Computed values

According to DFT (r2SCAN), orthorhombic Ca2PF (Pmmn) has a distance between the nearest calcium and fluorine atoms of 2.31 Å and a distance between the nearest calcium and phosphorus atoms of 2.88 Å. At the r2SCAN+rVV10 level, orthorhombic SrCaMgP2 (Cmc21) shows a conduction-band density-of-states effective mass of 0.49 mₑ, a conduction band effective density of states N_c at 300 K of 8.6e+18 cm⁻³, a gap to the next-higher conduction band of 1.28 eV, a valence-band hole effective mass of 0.58 mₑ, a m*_DOS,h of 0.80 mₑ and an effective density of states in the valence band at 300 K of 1.8e+19 cm⁻³. According to DFT (r2SCAN), cubic MgRh2Sn (Fm-3m) has an ω_p of 4.71 eV, an rms band velocity at the Fermi level of 5.96 ×10⁵ m/s and a product of resistivity and mean free path of 16.5 ×10⁻¹⁶ Ω m². According to DFT (r2SCAN), tetragonal Ir2CrGa (I4/mmm) has a normalized volume derivative of the magnetic moment, (V/M)(dM/dV) of 1.16 and a bulk modulus of elasticity of 253 GPa. According to r2SCAN+U shifted to the HSE06 gap, orthorhombic Ba2FeF6 (Cmce) has a refractive index n (λ → ∞) of 1.52, an electronic part of the relative permittivity (ε_el) of 2.30, a refractive index at 589 nm of 1.53, a long-wavelength birefringence of 0.010, a birefringence Δn at 589 nm of 0.012 and an Abbe number of 68. At the r2SCAN with spin–orbit coupling level, monoclinic Rh5Pd2Pt5 (C2/m) shows a magnetocrystalline anisotropy energy per unit volume of 3.35 MJ/m³, a magnetic anisotropy energy (MAE) of 0.74 meV per magnetic atom, an anisotropy field B_a of 19 T, a hardness parameter κ of 4.54, a theoretical maximum energy product of 41 kJ/m³ and a spin-only magnetisation of 0.45 T. At the r2SCAN+rVV10 shifted to the HSE06 gap level, monoclinic C10H8Br2N2Pb (C2/c) shows a calculated optical absorption onset relative to E_g of 0.39 eV, a photon energy at which the direct absorption coefficient reaches 10 μm⁻¹ of 4.03 eV, a direct-transition absorption coefficient α(589 nm) of 0.00 per μm and a photovoltaic efficiency limit of a 0.5 μm film from direct optical transitions of 3.8 %. At the r2SCAN+rVV10 level, trigonal Pd2GaTe3 (P-3m1) shows a reflectivity for light of wavelength 450 nm of 62 %, a reflectivity for light of wavelength 550 nm of 68 %, a reflectivity for light of wavelength 633 nm of 69 % and a reflectivity for light of wavelength 650 nm of 69 %. At the DFT (r2SCAN) level, cubic NaAu2 (Fd-3m) shows a ⟨q_Bader⟩(Na) of 0.82 e and a ⟨q_Bader⟩(Au) of -0.41 e. At the hybrid DFT (HSE06) level, trigonal HgZnPdF6 (P-31c) shows a calculated band gap of 3.17 eV. At the r2SCAN shifted to the HSE06 gap level, trigonal SrMnPtO6 (P312) shows a n(E ⊥ c) at 589 nm of 0.50 and an index of refraction along c at a wavelength of 589 nm of 2.30. According to DFT (r2SCAN), rhombohedral Mn3FeTe6 (R3) has a modulus of rigidity of 20.7 GPa, a modulus of elasticity of 54.0 GPa, a Poisson's ratio of 0.31, a ρ_calc of 6.29 g/cm3, a bulk modulus of elasticity of 46.0 GPa and a universal anisotropy index (5G_V/G_R + K_V/K_R − 6) of 0.15.